hydroxylated (0001) slab of wurtzite ZnO (bridging OH: 5.6 nm⁻²), surface Zn atom (bonded to 4 O; 1.3 Å below the adsorbate-free surface's top heavy atom; one of 2 alike) beside intact adsorbed acetic acid, coverage 0.92 × 10¹⁴ cm⁻² by PBEsol ΔSCF on r2SCAN+rVV10 geometries (remark: the slab has an unscreened polarization field; the slab's own field lowers the top's lines by roughly 0.2 eV against the substrate's; its calibration, in a metal, may not carry over; at best metastable, as a reacted form is lower; a bond of the surface opens) -> Zn 2p3/2 binding energy (referenced to the vacuum level of the adsorbate-free surface, calibrated to one measured line) 1024.45 eV
bare amorphous InGaZnO4, surface Zn atom (bonded to 3 O, and to O of the adsorbate; 1.7 Å below the adsorbate-free surface's top heavy atom) beside intact adsorbed HCOOH, coverage 0.86 per nm² by r2SCAN ΔSCF on r2SCAN+rVV10 geometries (remark: its lab check passed, but had no case like this; one small patch, and a learned potential made the glass; its calibration, in a metal, may not carry over; at best metastable, as a reacted form is lower) -> Zn 2p3/2 binding energy (referenced to the vacuum level of the adsorbate-free surface, calibrated to one measured line) 1027.61 eV